Compound, Space group, Case, Functional, Remark, Result
ditantalum nitride (Ta2N), "P-31m, no. 162", Na_i diffusion, optB86b-vdW on r²SCAN geometries, not checked against measurements, "activation energy for migration within the (001) plane 0.73 eV; migration barrier in all three dimensions 1.31 eV; solution energy at the highest saddle point, relative to bulk Na 9.17 eV"
IrSi, Pnma, "Be migration by the interstitial mechanism, axes b < a < c", PBEsol on r²SCAN geometries, not checked against measurements, "migration barrier in all three dimensions 1.65 eV; solution energy at the highest saddle point, relative to bulk Be 1.63 eV"
diffusion of the pair of substitutional W and a vacancy on Ni sites along the (110) twin boundary in MnP-type NiSi, -, -, RPBE, not checked against measurements, "activation energy for migration along [001] 2.08 eV; activation energy for migration along [1-10] 2.08 eV; excess migration barrier over bulk for the easiest direction 0.11 eV; migration barrier in the easiest direction minus the bulk's, plus the segregation energy -0.76 eV"
platinum dialuminide (PtAl2), "Fm-3m, no. 225", "vacancy-mediated La diffusion, occupying the Al lattice site, associated with a missing Al atom", DFT (r2SCAN), not checked against measurements; activation energies built on it missed their lab check, migration barrier in all three dimensions 1.47 eV
purple plague (AuAl2), "Fm-3m, no. 225", "vacancy-mediated Ir diffusion, occupying the Al lattice site, associated with a missing Al atom", DFT (r2SCAN), not checked against measurements; activation energies built on it missed their lab check, "migration barrier in all three dimensions 2.18 eV; highest saddle-point energy for solute jumps, relative to the most stable solute–vacancy pair 2.18 eV"
Os, P63/mmc, "Li migration by the vacancy mechanism, on Os's site, paired with a vacancy of Os", optB86b-vdW on r²SCAN geometries, not checked against measurements, "migration barrier in all three dimensions 2.65 eV; highest saddle-point energy for solute jumps, relative to the most stable solute–vacancy pair 0.75 eV; vacancy–solute binding energy, positive for attraction 0.20 eV"
Ta2AlC, "P63/mmc, no. 194", Nb_i diffusion, PBEsol on r²SCAN geometries, not checked against measurements, "activation energy for migration within the (001) plane 1.19 eV; upper bound on the barrier to 3D long-range migration, Em 6.71 eV; solution energy at the highest saddle point, relative to bulk Nb 4.04 eV"
niobium diboride (NbB2), "P6/mmm, no. 191", Mn_i diffusion, optB86b-vdW on r²SCAN geometries, not checked against measurements, "Em along [100] 1.59 eV; activation energy for migration within the (001) plane 1.62 eV; migration barrier in all three dimensions 2.50 eV; solution energy at the highest saddle point, relative to bulk Mn 7.14 eV; energy of the true interstitial relative to the lowest-energy configuration, in which it occupies a host site 1.56 eV; interstitial migration energy Em along a path that never takes a substitutional site 0.07 eV"
gold (Au), "Fm-3m, no. 225", "vacancy-mediated Sc diffusion, occupying the Au lattice site, associated with a missing Au atom", DFT (r2SCAN), not checked against measurements, "migration barrier in all three dimensions 0.92 eV; highest saddle-point energy for solute jumps, relative to the most stable solute–vacancy pair 0.92 eV; vacancy–solute binding energy, positive for attraction 0.03 eV"
cubic boron arsenide, "F-43m, no. 216", "Mn_i diffusion, path: the lowest for long-range travel, charge 0", DFT (PBEsol), not checked against measurements, "migration energy 1.92 eV; pressure derivative of the migration barrier, dE_m/dP 5.5 Å3; strain derivative of the migration barrier for biaxial strain in the (001) plane (tensile positive), minimum over orientations -85 meV/%; highest slope of migration energy vs. tensile biaxial strain in the (001) plane among hop orientations -58 meV/%; lowest (signed) strain coefficient of the migration energy among orientations, under uniaxial tension along [110] -87 meV/%; maximum strain derivative of the migration barrier over orientations, uniaxial stress along [110] (tensile strain positive) 18 meV/%"
Al, Fm-3m, "Ir migration by the vacancy mechanism, on Al's site, paired with a vacancy of Al", optB86b-vdW on r²SCAN geometries, not checked against measurements, "migration barrier in all three dimensions 1.45 eV; highest saddle-point energy for solute jumps, relative to the most stable solute–vacancy pair 1.45 eV; vacancy–solute binding energy, positive for attraction 0.02 eV"
titanium disilicide (TiSi2), "Cmcm, no. 63", "vacancy-mediated Hf diffusion, replacing titanium, paired with a titanium vacancy, with a < c < b", RPBE on r²SCAN geometries, not checked against measurements; activation energies built on it missed their lab check, "Em along [001] 5.14 eV; upper bound on the migration barrier within the (010) plane 5.80 eV; highest saddle-point energy for solute jumps, relative to the most stable solute–vacancy pair 5.14 eV"
TiTaN2, "I41/amd, no. 141", "Cd_i diffusion, alloy with an ordered atomic arrangement", RPBE on r²SCAN geometries, not checked against measurements, "Em along [100] 1.27 eV; migration barrier in all three dimensions 1.63 eV; solution energy at the highest saddle point, relative to bulk Cd 12.94 eV; energy of the true interstitial relative to the lowest-energy configuration, in which it occupies a host site 0.30 eV; interstitial migration energy Em along a path that never takes a substitutional site 1.32 eV"
silver (Ag), "Fm-3m, no. 225", "vacancy-mediated Hf diffusion, occupying the Ag lattice site, associated with a missing Ag atom", DFT (r2SCAN), not checked against measurements, "migration barrier in all three dimensions 0.94 eV; highest saddle-point energy for solute jumps, relative to the most stable solute–vacancy pair 0.94 eV; vacancy–solute binding energy, positive for attraction 0.03 eV"
Ta4N3, I4/mmm, "Zn migration by the interstitial mechanism, vacancy-ordered rock-salt structure", optB86b-vdW on r²SCAN geometries, not checked against measurements; a lower path may be missing, "activation energy for migration within the (001) plane 4.12 eV; upper bound on the barrier to 3D long-range migration, Em 4.73 eV; solution energy at the highest saddle point, relative to bulk Zn 8.25 eV"
tungsten carbide (WC), "P-6m2, no. 187", Be_i diffusion, PBEsol on r²SCAN geometries, not checked against measurements, "activation energy for migration within the (001) plane 5.14 eV; upper bound on the barrier to 3D long-range migration, Em 6.79 eV; solution energy at the highest saddle point, relative to bulk Be 5.87 eV"